Calculated properties

We ran r2SCAN+rVV10 on a film of Sc2O3(100) (Ia-3) on Y2Ti2O7(100) (Fd-3m) and found that its work of separation is 2.30 J/m², its shortest distance across is 1.85 Å and its interface dipole is -0.661 eV.
When TiTa3Fe4Sb4 [#215] (partner: sapphire(0001)) is calculated with r2SCAN meta-GGA, the work of adhesion to sapphire(0001) by r2SCAN is 2.14 J/m² and the wetting ratio with sapphire(0001) by r2SCAN is 0.57.
We ran r2SCAN+rVV10 with HSE06 band edges on the BN(100) (F-43m)/CaZrO3(010) (Pnma) heterointerface and found that its valence offset (film less substrate) is 2.26 eV and its conduction offset (film less substrate) is 2.42 eV.
We ran r2SCAN+rVV10 with HSE06 band edges on LaZn5(10-10) (P6/mmm) on a CdF2(111) (Fm-3m) substrate (remark: this method failed a lab check: a barrier's change between two metals on one substrate) and found that its electron barrier is 0.376 eV and its hole barrier is 4.85 eV.
When a film of GaN(11-20) (P6_3mc) on CaF2(110) (Fm-3m), fit 3 is calculated with r2SCAN+rVV10, the work of separation is 0.769 J/m², the shortest distance across is 1.89 Å and the interface dipole is 1.90 eV.
We ran r2SCAN meta-GGA on Ti2Ge [#140] and found that its bulk modulus is 139 GPa.
When Ca4Bi2O9 [P-3c1] (start: HSE06) is calculated with G0W0 from HSE06 with spin-orbit coupling, the calculated band gap is 4.13 eV.
We ran r2SCAN+rVV10 on a film of TiSi(210) (Pnma) on BeS(110) (F-43m) (remark: this method failed a lab check: work of separation) and found that its work of separation is 0.778 J/m².